First-principles data

| crystal | symmetry | theory | result |
|---|---|---|---|
| hexagonal Mg₃Al₄Ge₂ | P6̄2m, no. 189 | r2SCAN | average Bader charge of Mg 1.57 e; average Bader charge of Al 0.13 e; average Bader charge of Ge -2.62 e |
| orthorhombic TaNbPd₆ | Pmm2, no. 25 | r2SCAN | average Bader charge of Ta 1.61 e; average Bader charge of Nb 1.50 e; average Bader charge of Pd -0.52 e |
| FrFeTe2 | Immm | r2SCAN+rVV10 | average Bader charge of Fr 0.79 e; average Bader charge of Fe 0.71 e; average Bader charge of Te -0.75 e |
| hexagonal BaAl(BO₃)F₂ (barium aluminum borate difluoride) | P6̄2c, no. 190 | r2SCAN | average Bader charge of Ba 1.72 e; average Bader charge of Al 2.59 e; average Bader charge of B 2.42 e; average Bader charge of O -1.65 e; average Bader charge of F -0.89 e |
| monoclinic Hf₂ZrPd₄Sb₄ | Pm, no. 6 | r2SCAN | average Bader charge of Hf 1.61 e; average Bader charge of Zr 1.54 e; average Bader charge of Pd -0.67 e; average Bader charge of Sb -0.52 e |
| tetragonal Ra₂InO₃Cl | P4/nmm, no. 129 | r2SCAN | average Bader charge of Ra 1.59 e; average Bader charge of In 1.83 e; average Bader charge of O -1.40 e; average Bader charge of Cl -0.82 e |
| orthorhombic Na₅BaBr₇ | Cmcm, no. 63 | r2SCAN+rVV10 | average Bader charge of Na 0.87 e; average Bader charge of Ba 1.56 e; average Bader charge of Br -0.85 e |
| Co2TaS3 | P21/m | r2SCAN+rVV10 | average Bader charge of Co 0.42 e; average Bader charge of Ta 1.78 e; average Bader charge of S -0.87 e |
| orthorhombic LaFe₂Al₃ | Cmcm, no. 63 | r2SCAN | average Bader charge of La 1.33 e; average Bader charge of Fe -1.49 e; average Bader charge of Al 0.55 e |
| trigonal CuPd₂Te₆ | P3̄1m, no. 162 | r2SCAN+rVV10 | average Bader charge of Cu 0.19 e; average Bader charge of Pd -0.17 e; average Bader charge of Te 0.02 e |
| cubic Rb (elemental rubidium) | Im3̄m, no. 229 | r2SCAN | average Bader charge of Rb 0.00 e |
| tetragonal LaPdPtSb₂ | P4/nmm, no. 129 | r2SCAN | average Bader charge of La 1.64 e; average Bader charge of Pd -0.65 e; average Bader charge of Pt -1.24 e; average Bader charge of Sb 0.12 e |
| tetragonal Tl₂CdSnS₄ | I4̄2m, no. 121 | r2SCAN+rVV10 | average Bader charge of Tl 0.63 e; average Bader charge of Cd 0.92 e; average Bader charge of Sn 1.57 e; average Bader charge of S -0.94 e |
| Cu9Ag | Pmmm | r2SCAN | average Bader charge of Cu 0.01 e; average Bader charge of Ag -0.12 e |
| monoclinic C₁₂H₈BrFO | Cc, no. 9 | r2SCAN+rVV10 | average Bader charge of C 0.11 e; average Bader charge of H 0.09 e; average Bader charge of O -1.19 e; average Bader charge of Br -0.10 e; average Bader charge of F -0.70 e |
| TiSe | Pnma | r2SCAN | average Bader charge of Ti 1.29 e; average Bader charge of Se -1.29 e |
| rhombohedral Ni₃Ga₂Te₂ | R3̄m, no. 166 | r2SCAN | average Bader charge of Ni -0.09 e; average Bader charge of Ga 0.41 e; average Bader charge of Te -0.28 e |
| cubic MgRu₂Si | Fm3̄m, no. 225 | r2SCAN | average Bader charge of Mg 1.60 e; average Bader charge of Ru -0.97 e; average Bader charge of Si 0.34 e |
| monoclinic AuAsO₃ | C2/m, no. 12 | r2SCAN | average Bader charge of Au 0.54 e; average Bader charge of As 2.83 e; average Bader charge of O -1.12 e |
| orthorhombic Zr₁₁Co₄Ga₉ | Cmmm, no. 65 | r2SCAN | average Bader charge of Zr 1.23 e; average Bader charge of Co -1.36 e; average Bader charge of Ga -0.90 e |
| orthorhombic FrCeAuSe₃ | Cmcm, no. 63 | r2SCAN+rVV10 | average Bader charge of Fr 0.81 e; average Bader charge of Ce 1.83 e; average Bader charge of Au -0.15 e; average Bader charge of Se -0.83 e |
| orthorhombic AmBrCl | Pnma, no. 62 | r2SCAN+rVV10 | average Bader charge of Am 1.53 e; average Bader charge of Br -0.75 e; average Bader charge of Cl -0.78 e |
| LaYZn2Ge2 | P63/mmc | r2SCAN | average Bader charge of La 1.52 e; average Bader charge of Y 1.64 e; average Bader charge of Zn -0.37 e; average Bader charge of Ge -1.21 e |
| cubic HoRh₃C | Pm3̄m, no. 221 | r2SCAN | average Bader charge of Ho 1.64 e; average Bader charge of Rh -0.29 e; average Bader charge of C -0.78 e |
| monoclinic Gd₅Tc₂O₁₂ | C2/m, no. 12 | r2SCAN | average Bader charge of Gd 2.17 e; average Bader charge of Tc 2.13 e; average Bader charge of O -1.26 e |
| trigonal Ba₂Zn₂O₂TeSe | P3m1, no. 156 | r2SCAN | average Bader charge of Ba 1.51 e; average Bader charge of Zn 0.86 e; average Bader charge of O -1.38 e; average Bader charge of Te -0.91 e; average Bader charge of Se -1.07 e |
| monoclinic C₅H₁₂ClNO | P2₁/c, no. 14 | r2SCAN+rVV10 | average Bader charge of C 0.17 e; average Bader charge of H 0.16 e; average Bader charge of O -1.28 e; average Bader charge of N -1.11 e; average Bader charge of Cl -0.33 e |
| ZnSc6S5 | C2/m | r2SCAN | average Bader charge of Zn -1.79 e; average Bader charge of Sc 1.61 e; average Bader charge of S -1.58 e |
| orthorhombic Sr₃Mn₂N₄ | Pnna, no. 52 | r2SCAN | average Bader charge of Sr 1.42 e; average Bader charge of Mn 1.18 e; average Bader charge of N -1.65 e |
| Y2Ir3Ge | R-3m | r2SCAN | average Bader charge of Y 1.68 e; average Bader charge of Ir -1.17 e; average Bader charge of Ge 0.15 e |
| orthorhombic NbRuB₃ | Cmcm, no. 63 | r2SCAN | average Bader charge of Nb 1.49 e; average Bader charge of Ru 0.06 e; average Bader charge of B -0.51 e |
| tetragonal Y₂Rh₅GaB₂ | P4/mbm, no. 127 | r2SCAN | average Bader charge of Y 1.69 e; average Bader charge of Rh -0.66 e; average Bader charge of Ga 0.30 e; average Bader charge of B -0.19 e |